Task: estimate the PET-OMAD-S (machine-learned potential) result for ordered Cd0.5Zn0.5Se (Pmc21).
Answer: softest optical mode frequency at q = 0 (negative if unstable) 35.41 cm-1